Simulation summary

Task: estimate the r²SCAN + T-matrix result for Fe on C's site in 3C-SiC in F-43m (charge +3, 3 unpaired electrons, Fe relaxed off the site, like an interstitial beside a vacancy) (remark: not checked against measurements; the defect's scattering is probably a little low; a charged defect's resonance can depend on the cell's size; leaves out scattering by the defect's spin or reorientation).
Answer: lowest resonance frequency of phonon scattering from scattering phase shifts, sharp and broad resonances alike 4.3 THz